Simulation summary

crystal, symmetry, system, functional, remark, mean electron effective mass [electron masses]
Ba3RhC3N3, "P63/m, No. 176", at 8 GPa, PBEsol, -, 0.73
C3H6N10O3, "P1, No. 1", at 2 GPa, r2SCAN+rVV10, doubtful, 4.94
InGaPAs, "Pmm2, No. 25", +1.6% biaxial strain in the (001) plane, PBEsol, doubtful: the gap is so narrow that the bands may be inverted, 0.02
C6H3Cl3, C2/c, at 2 GPa, rVV10, -, 2.47